{"compound": "Fe1 Ni1", "space_group": "Pmmm, no. 47", "method": "PBEsol", "density [g/cm³]": 8.835, "mean distance to the nearest neighbour [Å]": 2.469, "expt.": "Fe1 Ni1 (tetrataenite, P4/mmm): density 8.275 g/cm³ (calculated from cell)"}
{"compound": "Nb2 O5", "space_group": "Cmmm, no. 65", "method": "PBEsol", "density [g/cm³]": 4.597, "mean distance to the nearest neighbour [Å]": 1.929, "lattice constant a [Å]": 3.826, "lattice constant b [Å]": 13.03, "lattice constant c [Å]": 3.853, "mean distance from the Nb site to its 6 nearest neighbours [Å]": 1.987, "expt.": "Nb2 O5 (phase not stated): density 4.47 g/cm³"}